Calculated properties

formula & system & method & calculated band-gap energy [eV] \\
\hline
tetragonal CoRh$_2$Sb(100) surface & slab thickness = 5.9 Å & HSE06 hybrid DFT & 0.00 \\